Relaxed structures from a DFT study of an O vacancy near the interface of SiO2 on the polar faces of 4H-SiC (model 3)

They can include metastable forms and reference structures, such as a clean host or a free molecule. Learned potentials proposed many of the starting structures, and made any amorphous part.

A periodic cell (C91H8O61Si119, charge +2), relaxed in r2SCAN:
279
Lattice="11.0972 0 0 -0.4268 11.089 0 -0.2774 0.1456 26.3739" pbc="T T T"
C 4.131 4.497 0.587
C 3.298 7.486 0.633
C 0.047 0.056 0.73
C 8.039 0.79 0.661
C 5.039 1.526 0.687
C 1.97 2.187 0.736
C 10.14 3.016 0.712
C 7.142 3.761 0.672
C 1.168 5.226 0.734
C 5.522 9.644 0.673
C 9.31 5.971 0.78
C 6.324 6.712 0.75
C 0.349 8.177 0.782
C 8.522 8.985 0.81
C 2.426 10.412 0.829
Si 3.726 2.752 1.222
Si 9.782 1.268 1.259
Si 6.745 2.027 1.304
Si 0.736 3.501 1.321
Si 8.861 4.246 1.307
Si 5.86 4.983 1.293
Si 2.877 5.734 1.27
Si 8.043 7.207 1.333
Si 5.036 7.945 1.317
Si 4.199 10.887 1.272
Si -0.092 6.461 1.356
Si 2.038 8.666 1.38
Si 10.243 9.45 1.394
Si 7.187 10.187 1.362
Si 1.635 0.548 1.606
C 9.741 1.28 3.186
C 6.739 2.024 3.191
C 3.735 2.764 3.152
C 0.759 3.502 3.215
C 8.867 4.24 3.202
C 5.87 4.984 3.182
C 2.898 5.731 3.175
C -0.084 6.464 3.24
C 8.029 7.221 3.218
C 5.027 7.946 3.202
C 7.178 10.168 3.233
C 4.181 10.891 3.188
C 2.051 8.672 3.26
C 10.188 9.431 3.271
C 1.626 0.548 3.396
Si 6.313 0.302 3.838
Si 8.452 2.513 3.822
Si 5.449 3.259 3.806
Si 2.47 4.002 3.815
Si 10.577 4.74 3.844
Si 7.59 5.479 3.821
Si 4.598 6.218 3.823
Si 6.741 8.438 3.842
Si 3.356 1.051 3.87
Si 0.322 1.797 3.89
Si 1.622 6.947 3.86
Si 9.739 7.701 3.864
Si 3.756 9.175 3.853
Si 0.777 9.893 3.934
Si 8.892 10.658 3.86
C 6.314 0.3 5.736
C 8.45 2.517 5.726
C 5.457 3.261 5.71
C 2.476 4.004 5.722
C 10.585 4.745 5.742
C 7.594 5.482 5.721
C 4.603 6.223 5.721
C 6.738 8.436 5.736
C 3.754 9.18 5.75
C 3.342 1.049 5.76
C 0.333 1.792 5.774
C 1.625 6.957 5.754
C 9.733 7.703 5.758
C 0.772 9.908 5.808
C 8.882 10.655 5.757
Si 6.739 2.028 6.338
Si 3.756 2.776 6.35
Si 8.878 4.248 6.341
Si 5.885 4.99 6.331
Si 1.624 0.558 6.389
Si 9.726 1.291 6.371
Si 0.77 3.518 6.364
Si 2.903 5.727 6.355
Si -0.084 6.472 6.369
Si 8.022 7.207 6.353
Si 5.032 7.944 6.357
Si 2.053 8.678 6.392
Si 10.155 9.422 6.398
Si 7.17 10.157 6.362
Si 4.185 10.899 6.372
C 6.737 2.026 8.231
C 3.751 2.775 8.239
C 8.886 4.253 8.231
C 5.886 4.994 8.222
C 8.027 7.212 8.243
C 1.619 0.56 8.293
C 9.73 1.289 8.256
C 0.775 3.519 8.26
C 2.901 5.734 8.252
C -0.08 6.485 8.264
C 5.029 7.945 8.251
C 2.047 8.687 8.286
C 10.157 9.429 8.296
C 7.171 10.151 8.258
C 4.176 10.898 8.263
Si 7.172 3.76 8.827
Si 4.179 4.495 8.849
Si -0.095 0.067 8.919
Si 8.025 0.791 8.86
Si 5.022 1.54 8.857
Si 2.054 2.29 8.893
Si 10.16 3.011 8.861
Si 1.191 5.248 8.874
Si 9.308 5.986 8.861
Si 6.323 6.722 8.854
Si 3.324 7.458 8.889
Si 0.342 8.207 8.925
Si 8.455 8.924 8.909
Si 5.459 9.668 8.88
Si 2.471 10.409 8.909
C 8.021 0.783 10.745
C 7.177 3.764 10.702
C 4.176 4.494 10.743
C 9.32 5.99 10.75
C 6.328 6.728 10.743
C -0.102 0.078 10.84
C 5.015 1.536 10.755
C 2.058 2.299 10.818
C 10.162 3.004 10.757
C 1.188 5.255 10.776
C 3.317 7.463 10.803
C 8.464 8.918 10.831
C 5.454 9.667 10.777
C 2.464 10.415 10.82
C 0.345 8.221 10.854
Si 6.741 2.032 11.288
Si 8.892 4.26 11.307
Si 5.895 5 11.298
Si 1.615 0.568 11.432
Si 9.686 1.304 11.432
Si 3.785 2.783 11.399
Si 0.752 3.535 11.367
Si 2.904 5.726 11.354
Si -0.089 6.487 11.417
Si 8.034 7.173 11.424
Si 5.038 7.936 11.382
Si 7.167 10.152 11.39
Si 4.178 10.899 11.402
Si 2.054 8.704 11.484
Si 10.156 9.45 11.501
C 6.731 2.012 13.106
C 8.922 4.267 13.14
C 5.875 5.007 13.129
C 1.614 0.605 13.325
C 0.738 3.558 13.306
C 2.916 5.717 13.279
C -0.072 6.495 13.325
C 5.037 7.906 13.268
C 7.149 10.131 13.273
C 4.184 10.903 13.307
C 9.646 1.328 13.384
C 8.04 7.129 13.361
C 3.824 2.792 13.451
C 2.077 8.713 13.471
C 10.158 9.479 13.47
Si 2.471 3.998 13.693
Si 6.328 0.348 13.787
Si 4.653 6.168 13.843
Si 6.753 8.371 13.848
Si 3.348 1.041 13.937
Si 0.278 1.824 13.855
Si 8.302 2.67 13.872
Si 5.685 3.326 13.899
Si 10.511 4.801 13.891
Si 7.557 5.293 13.883
Si 1.641 6.941 13.919
Si 9.73 7.704 13.996
Si 3.856 9.17 13.983
Si 8.789 10.68 14.007
Si 0.792 10.006 14.067
C 7.185 3.757 15.123
O 6.439 0.562 15.407
O 0.194 2.002 15.466
O 10.222 4.9 15.544
O 4.704 5.932 15.484
O 1.777 6.68 15.533
H 9.751 7.656 15.48
O 6.696 8.233 15.475
O 3.328 0.956 15.582
O 4.219 9.15 15.619
O 8.466 10.693 15.646
O 0.945 10.304 15.72
H 7.184 3.743 16.209
O 1.857 4.002 16.19
Si 5.549 8.745 16.499
Si 7.109 11.104 16.461
Si 2.297 0.241 16.605
Si 0.858 2.722 16.724
Si 1.887 5.609 16.719
Si 4.697 6.06 17.095
Si 10.377 4.931 17.155
O 6.306 9.943 17.287
O 1.611 1.493 17.442
O 7.899 1.196 17.481
O 5.212 7.532 17.521
O -0.312 3.414 17.607
O 0.572 5.818 17.614
O 3.17 5.887 17.624
O 5.512 4.862 17.792
O 2.607 10.524 17.796
O 9.208 5.633 18.021
Si 7.571 1.644 18.975
O 7.015 3.163 19.022
Si 5.682 4.06 19.188
Si 2.591 10.499 19.397
O 4.417 3.1 19.542
Si 9.472 6.229 19.513
O 10.396 7.65 19.52
O 6.483 0.662 19.693
O 8.959 1.572 19.805
O 3.792 9.526 19.844
O 1.153 9.675 19.768
O 3.015 0.866 20.1
O 8.057 6.674 20.097
O 10.326 5.132 20.339
Si 0.488 8.35 20.264
O 5.888 5.149 20.367
O 5.723 7.777 20.642
Si 3.804 2.171 20.736
Si 6.646 6.476 20.882
Si 4.659 8.907 21.078
Si 6.222 0.586 21.307
Si 9.006 1.648 21.414
O 0.999 7.713 21.591
O 4.984 1.563 21.659
O 2.884 3.107 21.669
O 5.454 10.151 21.746
Si 10.294 4.45 21.829
O 9.343 3.157 21.851
O 10.109 0.628 21.998
O 7.561 1.171 21.997
O 3.558 8.224 22.04
O 2.618 5.765 22.1
O 0.642 4.096 22.426
O 7.019 6.282 22.439
Si 2.336 7.299 22.508
Si 2.243 4.256 22.612
O 9.606 5.579 22.728
O 8.762 9.618 23.25
Si 8.232 5.961 23.457
Si 9.501 11.05 23.462
O 1.941 7.605 24.049
O -0.116 11.026 24.101
O 2.73 4.184 24.161
O 8.65 7.264 24.288
O 9.019 0.838 24.449
Si 8.056 8.732 24.418
O 7.841 4.85 24.522
O 6.449 8.612 24.496
O 5.308 4.183 24.584
O 7.099 2.41 24.651
O 4.05 6.415 24.734
O 3.965 9.095 24.694
O 5.962 11.088 24.651
Si 3.927 4.827 25.096
Si 7.582 0.986 25.189
Si 6.765 3.863 25.203
Si 3.184 7.738 25.151
Si 5.392 9.666 25.196
Si 0.838 0.395 25.557
O 1.38 1.969 25.686
O 8.544 9.433 25.777
O 1.758 10.545 25.775
H 4.77 1.652 25.962
H 9.896 3.186 25.988
H 0.841 5.371 26.009
H 6.058 6.864 26.029
H 9.074 6.132 26.066
H 0.079 8.337 26.058

A periodic cell (C91H8O61Si119), relaxed in r2SCAN:
279
Lattice="11.0972 0 0 -0.4268 11.089 0 -0.2774 0.1456 26.3739" pbc="T T T"
C 4.108 4.495 0.612
C 3.266 7.477 0.624
C -0.01 0.062 0.743
C 7.988 0.8 0.692
C 4.997 1.537 0.717
C 1.92 2.187 0.73
C 10.1 3.019 0.734
C 7.114 3.759 0.691
C 5.464 9.668 0.707
C 1.136 5.229 0.751
C 9.277 5.979 0.796
C 6.295 6.722 0.77
C 0.311 8.181 0.8
C 8.485 8.988 0.827
C 2.371 10.42 0.826
Si 3.686 2.754 1.226
Si 9.714 1.267 1.266
Si 6.718 2.017 1.308
Si 0.696 3.502 1.327
Si 8.823 4.249 1.319
Si 5.837 4.985 1.3
Si 2.851 5.737 1.273
Si 8.01 7.218 1.347
Si 5.001 7.959 1.314
Si 4.152 10.902 1.288
Si -0.125 6.466 1.367
Si 2.008 8.667 1.368
Si 10.197 9.457 1.404
Si 7.147 10.21 1.358
Si 1.583 0.551 1.599
C 9.706 1.291 3.209
C 6.7 2.038 3.216
C 3.695 2.774 3.168
C 0.724 3.511 3.23
C 8.834 4.251 3.222
C 5.84 4.994 3.2
C 2.866 5.739 3.189
C 7.997 7.229 3.24
C 4.993 7.955 3.214
C 7.145 10.172 3.249
C 4.139 10.904 3.21
C -0.117 6.473 3.257
C 2.021 8.682 3.264
C 10.157 9.442 3.291
C 1.588 0.559 3.4
Si 6.28 0.313 3.846
Si 8.414 2.522 3.836
Si 5.414 3.268 3.817
Si 2.436 4.013 3.826
Si 7.558 5.489 3.836
Si 4.567 6.229 3.831
Si 3.317 1.063 3.881
Si 0.286 1.806 3.9
Si 10.544 4.75 3.856
Si 1.592 6.959 3.867
Si 9.706 7.713 3.877
Si 6.708 8.449 3.852
Si 3.724 9.185 3.861
Si 0.747 9.904 3.938
Si 8.856 10.669 3.872
C 8.419 2.532 5.746
C 5.423 3.277 5.729
C 2.444 4.019 5.739
C 7.564 5.495 5.741
C 4.573 6.237 5.737
C 6.282 0.313 5.753
C 3.309 1.064 5.777
C 0.303 1.806 5.791
C 10.556 4.759 5.76
C 1.595 6.973 5.768
C 9.703 7.717 5.776
C 6.707 8.449 5.754
C 3.723 9.193 5.765
C 0.743 9.924 5.821
C 8.851 10.669 5.776
Si 5.854 5.004 6.347
Si 1.593 0.574 6.405
Si 9.696 1.306 6.386
Si 6.707 2.043 6.352
Si 3.724 2.792 6.366
Si 0.74 3.532 6.381
Si 8.848 4.262 6.358
Si 2.873 5.742 6.369
Si -0.113 6.487 6.383
Si 7.992 7.222 6.369
Si 5.002 7.959 6.37
Si 2.023 8.694 6.406
Si 10.126 9.438 6.412
Si 7.139 10.171 6.377
Si 4.153 10.914 6.385
C 6.71 2.044 8.249
C 8.859 4.272 8.25
C 5.858 5.012 8.241
C 1.591 0.579 8.312
C 9.704 1.307 8.275
C 3.722 2.793 8.258
C 0.747 3.537 8.279
C 2.874 5.752 8.269
C -0.107 6.503 8.282
C 8 7.231 8.262
C 5.002 7.965 8.268
C 2.019 8.707 8.303
C 10.131 9.448 8.315
C 7.143 10.17 8.277
C 4.147 10.916 8.28
Si 7.146 3.779 8.847
Si 10.975 0.086 8.94
Si 7.999 0.811 8.879
Si 4.995 1.558 8.876
Si 2.027 2.309 8.917
Si 10.134 3.031 8.882
Si 4.152 4.512 8.869
Si 1.164 5.266 8.896
Si 9.282 6.005 8.881
Si 6.296 6.741 8.872
Si 3.297 7.479 8.907
Si 0.316 8.225 8.945
Si 8.429 8.944 8.928
Si 5.432 9.689 8.898
Si 2.444 10.429 8.931
C 7.155 3.786 10.723
C 7.999 0.806 10.764
C 4.992 1.558 10.772
C 2.033 2.322 10.842
C 10.139 3.028 10.778
C 4.153 4.515 10.761
C 1.164 5.278 10.796
C 9.297 6.013 10.771
C 6.304 6.751 10.76
C 3.293 7.489 10.816
C 5.43 9.692 10.797
C 2.439 10.439 10.845
C 10.972 0.1 10.862
C 0.322 8.243 10.876
C 8.441 8.941 10.851
Si 6.717 2.054 11.307
Si 8.872 4.283 11.334
Si 5.87 5.021 11.317
Si 3.76 2.807 11.435
Si 0.73 3.561 11.403
Si 2.883 5.75 11.377
Si -0.111 6.508 11.444
Si 8.01 7.195 11.445
Si 5.013 7.961 11.4
Si 7.144 10.177 11.411
Si 4.154 10.926 11.43
Si 1.59 0.594 11.462
Si 9.664 1.329 11.456
Si 2.032 8.727 11.51
Si 10.134 9.473 11.525
C 6.711 2.037 13.125
C 5.853 5.032 13.146
C 8.904 4.295 13.169
C 0.71 3.589 13.332
C 2.901 5.753 13.281
C -0.093 6.521 13.35
C 5.018 7.935 13.283
C 7.129 10.16 13.293
C 4.163 10.932 13.338
C 1.589 0.636 13.354
C 9.625 1.355 13.406
C 8.018 7.155 13.379
C 3.808 2.812 13.457
C 2.056 8.737 13.498
C 10.138 9.506 13.489
Si 2.456 4.029 13.713
Si 6.311 0.377 13.817
Si 0.254 1.861 13.895
Si 8.279 2.697 13.896
Si 5.66 3.349 13.916
Si 10.489 4.831 13.945
Si 7.533 5.316 13.906
Si 4.63 6.197 13.858
Si 1.626 6.96 13.947
Si 6.733 8.399 13.865
Si 3.323 1.072 13.976
Si 9.71 7.731 14.019
Si 3.838 9.196 14.01
Si 8.77 10.706 14.029
Si 0.773 10.036 14.101
C 7.159 3.782 15.142
O 6.443 0.603 15.434
O 0.146 2.053 15.5
O 4.696 5.968 15.493
H 9.724 7.69 15.501
O 6.685 8.269 15.49
O 3.286 0.989 15.617
O 10.194 4.961 15.593
O 1.76 6.671 15.55
O 4.212 9.176 15.639
O 0.925 10.332 15.746
O 8.454 10.716 15.664
H 7.153 3.768 16.228
O 1.828 4.011 16.29
Si 5.542 8.774 16.525
Si 7.109 11.14 16.498
Si 2.272 0.262 16.664
Si 0.803 2.755 16.782
Si 1.872 5.626 16.767
Si 4.686 6.084 17.11
Si 10.355 5.008 17.225
O 6.298 9.975 17.305
O 7.93 1.218 17.518
O 1.544 1.504 17.475
O 5.22 7.551 17.53
O 10.721 3.463 17.642
O 3.168 5.929 17.638
O 0.573 5.859 17.659
O 5.481 4.864 17.78
O 2.605 10.56 17.834
O 9.243 5.772 18.098
Si 7.596 1.704 19.01
O 6.978 3.195 18.995
Si 5.652 4.09 19.199
Si 2.56 10.468 19.455
O 4.393 3.139 19.587
Si 9.545 6.385 19.611
O 6.546 0.691 19.727
O 10.396 7.774 19.745
O 8.973 1.727 19.843
O 1.197 9.68 19.838
O 3.843 9.573 19.871
O 3.049 0.87 20.122
O 8.07 6.701 20.146
O 5.871 5.204 20.34
O 10.31 5.185 20.402
O 5.782 7.843 20.582
Si 0.346 8.598 20.695
Si 3.814 2.161 20.77
Si 6.65 6.518 20.871
Si 4.718 8.947 21.084
Si 6.281 0.621 21.344
O 1.294 7.489 21.372
Si 9.062 1.713 21.463
O 5.037 1.599 21.671
O 2.861 3.034 21.739
O 5.52 10.185 21.769
O 10.207 0.686 21.888
Si 10.316 4.54 21.895
O -0.314 9.395 21.924
O 7.619 1.218 22.03
O 9.442 3.189 21.96
O 2.912 5.68 22.14
O 3.72 8.21 22.105
O 6.948 6.292 22.44
Si 2.483 7.222 22.418
O 0.698 4.272 22.467
Si 2.308 4.259 22.643
O 9.555 5.609 22.817
Si 10.017 10.49 22.819
O 8.625 9.777 23.215
Si 8.161 6.054 23.479
O 2.022 7.498 23.974
O -0.215 11.013 24.086
O 2.726 4.164 24.22
O 8.546 7.408 24.229
Si 8.014 8.907 24.421
O 5.29 4.03 24.636
O 7.717 5.014 24.602
O 6.415 8.833 24.551
O 7.375 2.467 24.656
O 3.907 9.103 24.733
O 6.09 0.222 24.752
O 4.135 6.38 24.791
Si 7.669 0.892 25.071
Si 3.95 4.787 25.119
Si 3.2 7.692 25.12
Si 6.797 3.839 25.209
Si 5.281 9.813 25.216
Si 0.732 0.391 25.533
O 1.293 1.969 25.683
O 8.631 9.393 25.824
O 1.677 10.565 25.779
H 4.751 1.646 25.993
H 9.843 3.184 26.008
H 0.811 5.375 26.025
H 6.045 6.883 26.049
H 9.031 6.151 26.081
H 0.029 8.34 26.077

A periodic cell (C91H8O61Si119, charge +2), relaxed in HSE06:
279
Lattice="11.0972 0 0 -0.4268 11.089 0 -0.2774 0.1456 26.3739" pbc="T T T"
C 4.114 4.481 0.618
C 3.265 7.462 0.641
C -0.005 0.06 0.739
C 7.992 0.776 0.735
C 5.006 1.53 0.722
C 1.925 2.179 0.737
C 10.106 3.021 0.742
C 7.132 3.764 0.698
C 5.471 9.648 0.712
C 1.138 5.223 0.761
C 9.281 5.982 0.804
C 6.296 6.719 0.777
C 0.31 8.179 0.799
C 8.479 9.005 0.828
C 2.372 10.413 0.82
Si 9.767 1.28 1.299
Si 3.678 2.756 1.258
Si 5.83 4.99 1.321
Si 2.851 5.724 1.295
Si 4.989 7.932 1.343
Si 4.142 10.887 1.309
Si 6.684 2.072 1.382
Si 0.709 3.502 1.352
Si 8.843 4.259 1.351
Si -0.118 6.463 1.385
Si 8.011 7.216 1.358
Si 2.006 8.658 1.384
Si 10.204 9.452 1.418
Si 7.131 10.155 1.428
Si 1.592 0.546 1.614
C 9.7 1.285 3.208
C 6.701 2.033 3.235
C 3.695 2.768 3.179
C 0.725 3.506 3.241
C 8.836 4.25 3.233
C 5.841 4.989 3.207
C 2.867 5.731 3.198
C 7.997 7.232 3.24
C 4.99 7.95 3.225
C 4.139 10.898 3.212
C -0.116 6.471 3.264
C 2.018 8.677 3.268
C 10.153 9.438 3.291
C 7.135 10.174 3.276
C 1.586 0.552 3.407
Si 5.404 3.274 3.843
Si 2.434 4.009 3.847
Si 6.268 0.305 3.877
Si 3.312 1.057 3.898
Si 0.29 1.803 3.916
Si 8.422 2.525 3.859
Si 10.549 4.749 3.875
Si 7.558 5.49 3.851
Si 4.563 6.223 3.851
Si 1.592 6.954 3.882
Si 9.707 7.708 3.891
Si 6.702 8.437 3.877
Si 3.717 9.178 3.879
Si 8.858 10.662 3.892
Si 0.745 9.897 3.953
C 8.416 2.528 5.749
C 5.42 3.273 5.734
C 2.442 4.014 5.745
C 7.561 5.493 5.743
C 4.57 6.232 5.741
C 6.276 0.311 5.76
C 3.305 1.059 5.781
C 0.298 1.802 5.793
C 10.554 4.756 5.764
C 1.593 6.968 5.771
C 9.7 7.714 5.777
C 6.703 8.445 5.76
C 3.719 9.191 5.768
C 0.739 9.919 5.824
C 8.847 10.665 5.778
Si 1.589 0.569 6.415
Si 9.693 1.302 6.398
Si 6.702 2.04 6.367
Si 3.719 2.787 6.379
Si 0.737 3.529 6.392
Si 8.846 4.261 6.367
Si 5.85 5.003 6.359
Si 2.869 5.738 6.381
Si -0.114 6.484 6.393
Si 7.99 7.219 6.379
Si 4.995 7.954 6.383
Si 2.02 8.688 6.417
Si 10.123 9.433 6.422
Si 7.136 10.167 6.388
Si 4.147 10.911 6.399
C 6.703 2.041 8.249
C 8.855 4.269 8.247
C 5.851 5.008 8.241
C 1.586 0.577 8.31
C 9.698 1.304 8.273
C 3.716 2.79 8.258
C 0.743 3.533 8.279
C 2.868 5.747 8.27
C -0.11 6.5 8.28
C 7.995 7.227 8.259
C 4.994 7.96 8.268
C 2.016 8.702 8.303
C 10.125 9.445 8.311
C 7.138 10.165 8.273
C 4.142 10.915 8.28
Si 7.141 3.776 8.845
Si 10.97 0.083 8.941
Si 7.992 0.806 8.878
Si 4.986 1.559 8.883
Si 2.022 2.307 8.923
Si 10.129 3.027 8.883
Si 4.144 4.508 8.876
Si 1.16 5.262 8.9
Si 9.278 6.002 8.88
Si 6.291 6.738 8.872
Si 3.29 7.47 8.916
Si 0.311 8.223 8.946
Si 8.424 8.94 8.929
Si 5.426 9.684 8.898
Si 2.438 10.427 8.929
C 7.149 3.783 10.71
C 7.988 0.801 10.753
C 4.977 1.562 10.774
C 2.026 2.322 10.839
C 10.133 3.023 10.77
C 4.142 4.51 10.763
C 1.158 5.274 10.793
C 9.292 6.011 10.761
C 6.298 6.747 10.75
C 3.283 7.476 10.822
C 8.435 8.936 10.842
C 5.423 9.686 10.785
C 2.436 10.439 10.829
C 10.965 0.099 10.853
C 0.317 8.242 10.865
Si 6.707 2.053 11.296
Si 8.865 4.28 11.318
Si 5.863 5.017 11.303
Si 1.586 0.592 11.448
Si 9.652 1.325 11.444
Si 0.722 3.558 11.4
Si 2.872 5.734 11.393
Si -0.117 6.508 11.433
Si 8.004 7.191 11.437
Si 5.006 7.954 11.391
Si 7.136 10.171 11.399
Si 4.151 10.923 11.415
Si 3.745 2.81 11.453
Si 2.026 8.73 11.495
Si 10.129 9.471 11.516
C 6.697 2.037 13.107
C 8.895 4.293 13.146
C 5.845 5.026 13.123
C 1.587 0.635 13.335
C 0.698 3.584 13.315
C 2.881 5.725 13.31
C -0.096 6.525 13.336
C 5.009 7.926 13.268
C 7.122 10.151 13.275
C 4.165 10.928 13.309
C 9.605 1.351 13.384
C 8.011 7.146 13.364
C 3.779 2.826 13.495
C 2.054 8.754 13.46
C 10.134 9.504 13.472
Si 6.31 0.373 13.798
Si 0.238 1.851 13.846
Si 4.627 6.186 13.842
Si 6.725 8.391 13.848
Si 8.264 2.697 13.871
Si 5.649 3.35 13.903
Si 2.403 4.023 13.863
Si 10.478 4.83 13.911
Si 7.524 5.311 13.881
Si 1.627 6.988 13.905
Si 3.329 1.059 13.956
Si 9.7 7.73 14.001
Si 3.835 9.197 13.983
Si 8.761 10.699 14.007
Si 0.768 10.04 14.081
C 7.152 3.782 15.113
O 6.455 0.606 15.411
O 0.145 2.033 15.456
O 4.741 5.942 15.471
O 1.818 6.8 15.519
H 9.712 7.691 15.482
O 6.675 8.261 15.47
O 3.346 0.916 15.589
O 10.191 4.962 15.561
O 4.207 9.178 15.61
O 8.453 10.703 15.64
O 0.923 10.345 15.724
O 1.878 4.078 15.935
H 7.151 3.773 16.197
Si 5.531 8.773 16.494
Si 7.111 11.126 16.47
Si 2.298 0.251 16.632
Si 1.933 5.679 16.643
Si 0.874 2.775 16.653
Si 4.734 6.067 17.082
Si 10.417 5.027 17.172
O 6.289 9.971 17.276
O 1.669 1.594 17.377
O 7.946 1.195 17.498
O 5.193 7.554 17.502
O -0.221 3.505 17.578
O 3.211 5.819 17.565
O 0.654 5.855 17.56
O 5.556 4.894 17.796
O 2.527 10.541 17.858
O 9.329 5.768 18.088
Si 7.618 1.689 18.979
O 7.012 3.18 18.987
Si 5.703 4.096 19.198
Si 2.532 10.484 19.476
O 4.438 3.155 19.584
Si 9.576 6.397 19.593
O 6.578 0.679 19.712
O 10.421 7.786 19.74
O 8.991 1.712 19.828
O 3.803 9.568 19.892
O 1.16 9.757 19.945
O 3.072 0.895 20.109
O 8.091 6.722 20.1
O 5.935 5.187 20.363
O 10.328 5.211 20.418
O 5.776 7.832 20.593
Si 3.848 2.174 20.75
Si 0.306 8.632 20.73
Si 6.685 6.529 20.848
Si 4.707 8.941 21.078
Si 6.299 0.612 21.314
Si 9.061 1.734 21.437
O 1.262 7.555 21.438
O 5.064 1.595 21.656
O 2.907 3.046 21.73
O 5.524 10.182 21.752
O 10.213 0.74 21.927
O 9.414 3.216 21.941
Si 10.341 4.536 21.888
O -0.475 9.365 21.948
O 7.633 1.209 22.031
O 2.875 5.695 22.14
O 3.724 8.208 22.125
O 7.033 6.332 22.421
Si 2.474 7.237 22.43
O 0.711 4.214 22.457
Si 2.321 4.252 22.624
Si 9.991 10.534 22.838
O 9.63 5.606 22.856
O 8.549 9.988 23.37
Si 8.23 6.079 23.457
O 2.02 7.475 23.999
O -0.227 11.045 24.105
O 2.762 4.144 24.201
O 8.613 7.451 24.209
Si 7.994 8.903 24.42
O 6.392 8.756 24.502
O 7.763 5.015 24.572
O 7.401 2.441 24.687
O 5.322 4.013 24.655
O 5.709 11.201 24.71
O 4.144 6.358 24.812
O 3.886 9.069 24.756
Si 3.955 4.766 25.121
Si 3.183 7.648 25.141
Si 6.823 3.903 25.224
Si 5.279 9.676 25.242
Si 7.184 1.064 25.42
Si 0.763 0.399 25.541
O 1.312 1.972 25.71
O 8.451 9.523 25.83
O 1.693 10.57 25.79
H 4.676 1.689 25.998
H 9.872 3.202 26.02
H 0.815 5.367 26.037
H 9.043 6.141 26.089
H 6.028 6.871 26.057
H 0.036 8.33 26.077
